formula & method & remark & 200 °C forward rate constant, log10(k/s⁻¹) & 300 °C forward rate constant, log10(k/s⁻¹) & 400 °C forward rate constant, log10(k/s⁻¹) & base-10 logarithm of the per-site reverse rate constant in s⁻¹ at 300 °C and unit coverages \\
\hline
the reaction MoBr* → Mo* + Br* on Mo(321) & harmonic transition-state theory on r²SCAN+rVV10//rev-vdW-DF2 & the same calculation in rev-vdW-DF2 missed its lab check on barriers; no saddle, as the path falls straight to the products & 11.2 & 11.4 & 11.5 & 11.3 \\
scission of surface-bound CH3N(CH)NH2 into surface-bound CH3NCH and NH2 on Ru(0001) & harmonic transition-state theory on optB88-vdW//rev-vdW-DF2 & the same calculation in rev-vdW-DF2 missed its lab check on barriers & 12.0 & 12.2 & 12.4 & -3.7 \\
the reaction AlF2* → AlF* + F* on Rh(211) & harmonic transition-state theory on rev-vdW-DF2 & this method missed its lab check on barriers & 4.7 & 6.1 & 7.1 & 9.0 \\